Computed values

r²SCAN+D3(BJ) gives the (10-10) surface plane of BaPdO3 (space group P63mc) (14.7 Å thick layer) a VBM depth below vacuum of 3.98 eV.
optB88-vdW predicts that Zr3CuAl3Si2 (space group P-62m) (remark: doubtful: it includes the strain energy of another functional's geometry) has a ΔE_f of -0.60 eV/atom.
LAK predicts that Sn2GeSi (space group P21/m) (remark: doubtful: it includes the strain energy of another functional's geometry) has a ΔE_f of 0.12 eV/atom.
SOGGA predicts that Ti3Ru2Cu (space group P4/mmm) has a calculated bandgap energy of 0.00 eV.
LAK predicts that Mg5PdAl (space group P4/mmm) has a DOS near E_F (about ±0.4 eV) of 0.331 states/eV per atom.
r²SCAN+rVV10 gives an O(i)⁰ center in Y8As4PSe3 (space group R-3m) (32-site supercell) a DOS near E_F (about ±0.4 eV) of 0.220 states/eV per atom.
LDA predicts that BaSrTlInI6 (space group R3) has a calculated bandgap energy of 2.62 eV.
PBEsol gives the (001) surface plane of BaAs2P (space group C2/m) (9.0 Å thick layer) a VBM depth below vacuum of 2.32 eV.
r²SCAN+D3(BJ) predicts that CaMg2Cu2 (space group C2/m) has a ΔE_f of -0.05 eV/atom.
PET-MAD-S 1.6 (machine-learned potential) predicts that PtIn5 (space group I4/mcm) has a volume of 23.1 Å3/atom.
r²SCAN predicts that YbAuSb (space group P63mc) has a calculated bandgap energy of 0.00 eV.
r²SCAN gives the (010) surface of LiO3 (space group Imm2) (9.9 Å film) a surface energy per unit area of 0.55 J/m².
HSE06 predicts that a V(Ca)⁰ center (site 1 of 2) in Ca8AuBi5 (space group I-4) (28-site supercell) has a calculated largest spacing between adjacent energy levels near the Fermi level of 0.250 eV and a calculated gap between the highest occupied and lowest unoccupied levels of 0.000 eV.
PBEsol predicts that the (001) surface of Li2SnF6 (space group P42/mnm) (4.6 Å film) has a surface energy per unit area of 0.27 J/m².
r²SCAN predicts that a neutral Ge-on-Si antisite (site 1 of 6) in GeSi5 (space group C2) (48-atom cell, Ge-rich) has a defect formation energy of 0.02 eV.
PBEsol predicts that the (001) surface plane of calcium pyroselenite (space group C2/c) (10.7 Å thick layer) has an E_vac − E_CBM of 3.24 eV.
optPBE-vdW gives a V(Te)⁰ center in USbTe (space group P4/nmm) (24-atom supercell, elemental reference states) (remark: doubtful: it includes the strain energy of another functional's geometry) a defect formation energy of 3.57 eV.
r²SCAN+rVV10 gives Ti2RuB2 (space group P4/mbm) a ΔE_f of -0.98 eV/atom.
PBEsol predicts that a (10-10) film of Mg2Co3Ga (about 8 Å thick (on the ordered crystal's own axes), with Fe for the outermost Co) has a total magnetic moment per atom of 0.67 μB/atom.
PBEsol gives Cs2AgGaCl6 (space group Fm-3m) a ΔE_f of -1.43 eV/atom.
HSE06 predicts that an As(S) center in Ag3SbS2Se2 (space group C2) (1 out of 8) (remark: doubtful: it includes the strain energy of another functional's geometry) has a substitution energy of 1.40 eV.
PBEsol predicts that a Mo(Hf)⁰ center in HfMoFe4 (space group F-43m) (24-site supercell) has a DOS near E_F (about ±0.4 eV) of 1.328 states/eV per atom, a degree of spin polarisation around E_F of -2.74 %, a total spin magnetic moment of the cell of 17.42 μB and a largest local magnetic moment (spin contribution) of 1.569 μB.
r²SCAN predicts that CsCuTiSe3 (space group P21/m) has a mean Cs–neighbor distance (6 nearest neighbors) of 3.599 angstrom.
mBEEF gives an As(Te) center (site 2 of 2) in Cd7S2Se3Te2 (space group Cm) (1 out of 6) (remark: doubtful: the moment doesn't fit the electron count, so bands are partly filled on this k-mesh) a total spin magnetic moment of the cell of 0.764 μB and a largest local magnetic moment (spin contribution) of 0.154 μB.